Simulation summary

the gas-phase dissociation WBr2 → WBr + Br was studied in PBE0-D3(BJ)//ωB97X-D3(BJ) (remark: not checked against measurements), where its bond dissociation energy (BDE) at 0 K equals 3.88 eV.
CF₃CHO(g) dissociating to CF₃(g) and HCO(g) (parent molecule: trifluoroacetaldehyde) was studied in B2GP-PLYP-D3(BJ)//ωB97X-D3(BJ) (remark: not checked against measurements), where its bond dissociation energy (BDE) at 0 K equals 3.39 eV.
Within B2GP-PLYP-D3(BJ)//ωB97X-D3(BJ), the gas-phase dissociation ZnEt2 → ZnEt + C2H5 (remark: not checked against measurements) is found to have a bond dissociation energy (BDE) at 0 K of 2.73 eV.
Within CCSD(T)//ωB97X-D3(BJ), SeH(NH₂)(g) dissociating to SeH(g) and NH₂(g) (remark: not checked against measurements) is found to have a bond dissociation energy (BDE) at 0 K of 2.32 eV.
the gas-phase dissociation PH2(NHMe) → PH(NHMe) + H was studied in PBE0-D3(BJ)//ωB97X-D3(BJ) (remark: not checked against measurements), where its bond dissociation energy (BDE) at 0 K equals 3.05 eV.
MnH(CO)₂(g) dissociating to MnH(CO)(g) and CO(g) was studied in ωB97M-V//ωB97X-D3(BJ) (remark: not checked against measurements; a ground state's spin is unsure), where its bond dissociation energy (BDE) at 0 K equals 0.61 eV.
the gas-phase dissociation PtO(OH)2 → PtO(OH) + OH was studied in PBE0-D3(BJ)//ωB97X-D3(BJ) (remark: not checked against measurements), where its bond dissociation energy (BDE) at 0 K equals 2.21 eV.
the gas-phase dissociation CrS3 → CrS2 + S was studied in ωB97M-V//ωB97X-D3(BJ) (remark: not checked against measurements; unsure, as CCSD(T) disagrees; spin-contaminated), where its bond dissociation energy (BDE) at 0 K equals 2.84 eV.
Within CCSD(T)//ωB97X-D3(BJ), the gas-phase dissociation LuS → Lu + S (remark: not checked against measurements; includes a large, rough spin-orbit shift; an atom's spin-orbit lowering may be too small) is found to have a bond dissociation energy (BDE) at 0 K of 5.04 eV.
Within ωB97M-V//ωB97X-D3(BJ), the gas-phase dissociation nPr → C2H4 + CH3 (parent molecule: propyl radical) (remark: not checked against measurements) is found to have a bond dissociation energy (BDE) at 0 K of 1.02 eV.
the gas-phase dissociation RuHCl2 → RuHCl + Cl was studied in r2SCAN-D4//ωB97X-D3(BJ) (remark: not checked against measurements; a ground state's spin is unsure), where its bond dissociation energy (BDE) at 0 K equals 4.10 eV.
Within B2GP-PLYP-D3(BJ)//ωB97X-D3(BJ), the gas-phase dissociation HfCl(NMe2) → HfCl + NMe2 (remark: not checked against measurements; the spin-orbit correction may lower a closed shell slightly too much; spin-contaminated) is found to have a bond dissociation energy (BDE) at 0 K of 4.24 eV.
the gas-phase dissociation ZnMe(SiCl3) → ZnMe + SiCl3 was studied in ωB97M-V//ωB97X-D3(BJ) (remark: not checked against measurements), where its bond dissociation energy (BDE) at 0 K equals 3.16 eV.
Within CCSD(T)//ωB97X-D3(BJ), the gas-phase dissociation BMe2Cl → BMe2 + Cl (remark: not checked against measurements) is found to have a bond dissociation energy (BDE) at 0 K of 5.33 eV.
Within ωB97M-V//ωB97X-D3(BJ), Rh(O)H → RhH + O (gas phase) (remark: not checked against measurements) is found to have a bond dissociation energy (BDE) at 0 K of 3.51 eV.
Within B2GP-PLYP-D3(BJ)//ωB97X-D3(BJ), the gas-phase dissociation AsEt → As + C2H5 (remark: not checked against measurements) is found to have a bond dissociation energy (BDE) at 0 K of 2.20 eV.
Within B2GP-PLYP-D3(BJ)//ωB97X-D3(BJ), the gas-phase dissociation SiFCl2Br → SiCl2Br + F (remark: not checked against measurements) is found to have a bond dissociation energy (BDE) at 0 K of 6.46 eV.
the gas-phase dissociation MoCpCl(CO)3 → MoCp(CO)3 + Cl was studied in ωB97M-V//ωB97X-D3(BJ) (remark: not checked against measurements), where its bond dissociation energy (BDE) at 0 K equals 3.18 eV.
Within PBE0-D3(BJ)//ωB97X-D3(BJ), the gas-phase dissociation GeEt2Cl2 → GeEt2Cl + Cl (remark: not checked against measurements) is found to have a bond dissociation energy (BDE) at 0 K of 4.26 eV.
Within PBE0-D3(BJ)//ωB97X-D3(BJ), the gas-phase dissociation SiF2(NHMe) → SiF2 + NHMe (remark: not checked against measurements) is found to have a bond dissociation energy (BDE) at 0 K of 2.36 eV.
Within r2SCAN-D4//ωB97X-D3(BJ), AsS₂ → AsS + S (gas phase) (remark: not checked against measurements) is found to have a bond dissociation energy (BDE) at 0 K of 2.92 eV.
NbOBr₂ → NbBr₂ + O (gas phase) was studied in B2GP-PLYP-D3(BJ)//ωB97X-D3(BJ) (remark: not checked against measurements), where its bond dissociation energy (BDE) at 0 K equals 7.54 eV.
the gas-phase dissociation CoEt(CO)3 → CoEt(CO)2 + CO was studied in r2SCAN-D4//ωB97X-D3(BJ) (remark: not checked against measurements), where its bond dissociation energy (BDE) at 0 K equals 1.42 eV.
Within PBE0-D3(BJ)//ωB97X-D3(BJ), CH₂(SiH₃)₂ → SiH₃CH₂SiH₂ + H (gas phase) (parent molecule: 1,3-disilapropane) (remark: not checked against measurements) is found to have a bond dissociation energy (BDE) at 0 K of 3.69 eV.
Within B2GP-PLYP-D3(BJ)//ωB97X-D3(BJ), Ru(CO)₃(OH₂)(g) dissociating to Ru(CO)₂(OH₂)(g) and CO(g) (remark: not checked against measurements) is found to have a bond dissociation energy (BDE) at 0 K of 1.63 eV.
Within r2SCAN-D4//ωB97X-D3(BJ), the gas-phase dissociation AlEtCl → AlCl + C2H5 (remark: not checked against measurements) is found to have a bond dissociation energy (BDE) at 0 K of 1.34 eV.
the gas-phase dissociation SiH3(iBu) → SiH2(iBu) + H was studied in CCSD(T)//ωB97X-D3(BJ) (remark: not checked against measurements), where its bond dissociation energy (BDE) at 0 K equals 3.92 eV.
Within B2GP-PLYP-D3(BJ)//ωB97X-D3(BJ), the gas-phase dissociation SnCl2(OEt) → SnCl(OEt) + Cl (remark: not checked against measurements) is found to have a bond dissociation energy (BDE) at 0 K of 1.70 eV.
Within ωB97M-V//ωB97X-D3(BJ), BH₃(AsH₃)(g) dissociating to BH₃(g) and AsH₃(g) (remark: not checked against measurements) is found to have a bond dissociation energy (BDE) at 0 K of 0.61 eV.
ScH₃ → ScH₂ + H (gas phase) was studied in B2GP-PLYP-D3(BJ)//ωB97X-D3(BJ) (remark: not checked against measurements), where its bond dissociation energy (BDE) at 0 K equals 2.95 eV.
Within B2GP-PLYP-D3(BJ)//ωB97X-D3(BJ), the gas-phase dissociation SiCl(NH2)3 → SiCl(NH2)2 + NH2 (remark: not checked against measurements) is found to have a bond dissociation energy (BDE) at 0 K of 4.71 eV.
Within CCSD(T)//ωB97X-D3(BJ), RuHF₃ → RuF₃ + H (gas phase) (remark: not checked against measurements; a ground state's spin is unsure) is found to have a bond dissociation energy (BDE) at 0 K of 2.32 eV.